Calculated properties

- lone copper adatom at an A step on Cu(111) whose edge has indium in every second site: transition-state theory on r2SCAN+rVV10 (remark: this method missed its lab check on barriers; the adatom is metastable, as it's lower once it enters or rearranges the surface; the added element's arrangement is assumed; the prefactor is assumed, and may be tenfold off; only a scale, as the barrier is under 3 kT) push-out rate per path for descending the step at 400 °C 1.1e+11 s⁻¹
- a single Rh adatom at a B step (with a triangular microfacet), with Cu in every second site of its edge, of Rh(111): transition-state theory on PBEsol (remark: the same calculation in r2SCAN+rVV10 missed its lab check on barriers; the adatom is metastable, as it's lower once it enters or rearranges the surface; the added element's arrangement is assumed; the prefactor is assumed, and may be tenfold off) push-out rate per path for descending the step at 25 °C 8.2e+09 s⁻¹, push-out rate per path for descending the step at 100 °C 2.5e+10 s⁻¹, push-out rate per path for descending the step at 250 °C 9.1e+10 s⁻¹